Simulation summary

HSE06 on r2SCAN geometries predicts that an In atom (bonded to 4 O; to 5 O without the defect; 2.33 Å from the defect) at an O vacancy (charge +2; the missing O was bonded to 2 In and 1 Ga; nearest metals In at 2.3 Å, In at 2.5 Å, Ga at 3.0 Å, In at 3.2 Å and Ga at 3.4 Å) in amorphous InGaZnO4 (remark: such values missed their lab check, which had only other elements; a learned potential made the glass) has a ¹¹⁵In NMR quadrupolar coupling parameter C_Q of 148 MHz.